r2SCAN+rVV10 predicts that (Be, Hf)-codoped w-AlN with Be on 12.5% and Hf on 12.5% of cation sites (0 GPa, one Al₃₆Be₆Hf₆N₄₈ quasirandom supercell, lowest of the unconstrained ferroelectric switching paths found, 48 formula units) (remark: not checked against measurements) has an energy barrier to polarisation reversal, ΔEb of 60.5 meV per formula unit. r2SCAN+rVV10 gives the band of the twist of CH2 bonded to C and Mo (mixed with the rock of CH3 bonded to C; one mode per cell) at the reacting site after the step O-MoCl4* + BEt3 → O-MoEtCl3* + BEt2Cl (earlier: MoCl5 binds at O-H and loses Cl as HCl) on SiO₂(101) (α-cristobalite, 4.9 single silanols/nm²) (lateral cell size 1.6 nm²) (remark: the product may have lower forms) an assigned motion's contribution to the vibrational band of 49 %. r2SCAN+rVV10 with HSE06 band edges gives interstitial Mn in trigonal Te [P3121] (remark: a lower state may be missing; a further charge may be stable; this method missed its lab check) a highest stable charge q of 2 e and a lowest thermodynamically stable charge state of 0.00 e. r2SCAN+rVV10 predicts that a single Ni adatom on Ta(110) under 1.5% of biaxial tension (remark: this method missed its lab check on metal adatoms) has an atomic adsorption energy with respect to the isolated atom (negative means binding) of -4.954 eV. rev-vdW-DF2 predicts that adsorbed NbI₅ reacting with adsorbed H to give adsorbed NbI₄ plus adsorbed HI on the Si-terminated (101̄2) surface of NbSi₂ precovered with 9.8 H per nm² (simulation cell of 1.53 nm² in the surface plane) (remark: this method missed its lab check on clean surfaces' barriers; the surface itself rearranges; the layer rearranges into a higher form than its reference, and a lower one may exist; the barrier may be too high, as the path starts above the reactants' lowest state) has an activation energy Ea (reference: reactants adsorbed separately) of 1.80 eV. harmonic transition-state theory on rev-vdW-DF2 gives the elementary step *Al(CH₃)₃ + *WOF₄ → *Al(CH₃)₃F + *WOF₃ on the W(110) surface (remark: this method missed its lab check on barriers; further bonds break past the saddle) a base-10 logarithm of the per-site forward rate constant in s⁻¹ at 200 °C and unit coverages of 10.2, a base-10 logarithm of the per-site forward rate constant in s⁻¹ at 300 °C and unit coverages of 10.6 and a base-10 logarithm of the per-site forward rate constant in s⁻¹ at 400 °C and unit coverages of 10.9. HSE06 hybrid DFT predicts that an Al–Ge defect pair (Al_Zr–Ge_Zr) in monoclinic ZrO₂ [P2₁/c] (q = 0, S = 1/2, approximately C1 symmetry) (remark: a lower, rearranged state exists) has a spin population summed over all Al atoms of -0.01 electrons, a spin population summed over all Ge atoms of -0.01 electrons, a spin population summed over all O atoms of 1.02 electrons and a spin population summed over all Zr atoms of -0.01 electrons. HSE06 hybrid DFT predicts that a La–vacancy defect pair (La_Hf–V_O) in zircon-type HfSiO₄ (charge +2, spin 1/2, about C1 symmetry, nucleus: Si with 4 O at 1.60 to 1.65 Å, 1.65 Å from the atom with the most spin) (remark: the defect's images may have set the spin's place; the isotropic part lacks core polarization) has an isotropic hyperfine constant a(²⁹Si) of 25.8 MHz and a ²⁹Si anisotropic hyperfine parameter b (with A∥ = a + 2b) of -0.89 MHz.